Calculated properties

Pd4Al3Ga3 (P2/m, #10), 1/1 SL | r2SCAN meta-GGA | ΔEf: -0.68 eV atom⁻¹
IrRuO4 (P21/c, #14), 1/1 SL | PBEsol+DMFT | largest long-lived d-shell local moment in the paramagnetic state: 0.418 μ_B | highest instantaneous on-site magnetic moment of the d electrons: 1.594 μ_B | quasiparticle mass renormalization: 1.249